{"formula": "AuAgNa4", "sg": "P4/mcc", "case": "(110) slab", "xc": "DFT-r2SCAN", "WF [eV]": 2.48}
{"formula": "CuNdCsTe3", "sg": "Cmcm", "case": "(010) slab", "xc": "r2SCAN+rVV10", "WF [eV]": 2.83}